Calculated properties

Formula; Symmetry; Method; Remark; ΔEf [eV per atom]
CrCo2Sn; Fm-3m; HSE06 hybrid DFT; doubtful: it includes the strain energy of another functional's geometry; 0.10
K2SrCdSb2; No. 115; DFT-LDA; doubtful: it includes the strain energy of another functional's geometry; -0.59
SrSb4O6Br2; No. 139; rVV10; -; -1.60
NiRhPdGa; F-43m; RPA@PBEsol; doubtful: it includes the strain energy of another functional's geometry; -0.42
Sr2ZrTiO6; No. 14; DFT-LDA; doubtful: it includes the strain energy of another functional's geometry; -3.82
LiNaPb2Cl6; No. 146; MS1; doubtful: it includes the strain energy of another functional's geometry; -1.45
Na2GeBr3Cl2I; Cm; r2SCAN meta-GGA; doubtful: it includes the strain energy of another functional's geometry; -1.20
PtIr2NiGe4; No. 6; WC; doubtful: it includes the strain energy of another functional's geometry; -0.40